Computed values

Formula & Method & Minimum adsorbate–surface Rh–Al distance [Å] & d_min(Rh_ads-Rh_surf) [Å] & Minimum adsorbate–surface P–Rh distance [Å] & Internal Rh-C bond length of the adsorbate [Å] & Maximum C-C bond length within the adsorbate [Å] & Internal C-H bond length of the adsorbate [Å] \\
\hline
surface-bound Rh(CH3CH(CH2)CH3)(PF3)2 on RhAl(110) with mixed aluminum–rhodium termination & rev-vdW-DF2 & 2.50 & 2.80 & 2.91 & 2.22 & 1.54 & 1.15 \\